First-principles data

With HSE06 on r2SCAN+rVV10 geometries, we obtain for In2S2Se quintuple layer of α-In2Se3 type (Se-In-S-In-S from the top) (the polar form is the one with its fourfold metal below, in the reversed form with its fourfold metal above, on the polar form's lattice) (remark: not checked against measurements) a valence band maximum at 0.33 of the way from Γ to M relative to the upper vacuum level of -6.007 eV and a Γ-point CB edge position vs. top vacuum level of -3.680 eV. With r2SCAN-D4//ωB97X-D3(BJ), we obtain for the reactant complex of the gas-phase reaction MoH2Cp2 + SiF(OSiH3)3 → MoH2CpF + Si(OSiH3)3(cyclo[CHCHCHCHCH]) (singlet; second reactant: a molecular model of a fluoride; surface modeled: silica) (remark: not checked against measurements) a H_rel (298 K, separated reactants as zero) of -30.2 kJ mol⁻¹. Calculations on the Ru(0001) surface reaction Ru(cymene)(chd)* → Ru(cyclo[C(CH(CH3)2)CHCHC(CH2)CHCH])(chd)* + H* in the presence of 5.7 CO per nm² (1.59 nm² cell, chd: 1,3-cyclohexadiene, cymene: p-cymene) with harmonic transition-state theory on r2SCAN+rVV10//rev-vdW-DF2 (remark: the same calculation in rev-vdW-DF2 missed its lab check on clean surfaces' barriers; any barrier to entering the layer is left out; may be too fast, as any rise to the separated fragments isn't counted) yield a base-10 logarithm of the reaction probability per incident gas molecule at 300 °C, if not blocked by the layer of 0.0. Calculations on an O atom (bonded to 2 In and 1 Ga at 1.91 to 2.14 Å) in amorphous In-Ga oxide (In:Ga = 1:1) (defect-free, quenched sample 8) with r2SCAN with semicore states (remark: such values missed their lab check; a learned potential made the glass) yield an electric quadrupole coupling constant C_Q of the O-17 nucleus of 5.74 MHz.